First-principles data

Within r²SCAN, SrB4S7 (Pmn21) (at 600 K) is found to have a 100 × F$_{cubic}$/F$_{harmonic}$ at classical thermal displacements of 19, a percentage of the inverse lifetime of heat-carrying phonons due to four-phonon collisions of 14 and a tunnelling contribution as a percentage of thermal conductivity of 19.
triclinic IrSi$_{3}$As$_{2}$ (P1) (at T = 300 K) was studied in r²SCAN, where its 100 × F$_{cubic}$/F$_{harmonic}$ at classical thermal displacements equals 14, its percentage of the inverse lifetime of heat-carrying phonons due to four-phonon collisions equals 3 and its tunnelling contribution as a percentage of thermal conductivity equals 0.00.
monoclinic Mg$_{3}$Nb$_{2}$O$_{8}$ (C2/m) (at T = 300 K) was studied in r²SCAN, where its 100 × F$_{cubic}$/F$_{harmonic}$ at classical thermal displacements equals 15, its percentage of the inverse lifetime of heat-carrying phonons due to four-phonon collisions equals 3 and its tunnelling contribution as a percentage of thermal conductivity equals 4.
Within r²SCAN, orthorhombic CaTa$_{2}$O$_{6}$ (calcium metatantalate) (Pnma) (at T = 300 K) is found to have a 100 × F$_{cubic}$/F$_{harmonic}$ at classical thermal displacements of 14, a percentage of the inverse lifetime of heat-carrying phonons due to four-phonon collisions of 5 and a tunnelling contribution as a percentage of thermal conductivity of 9.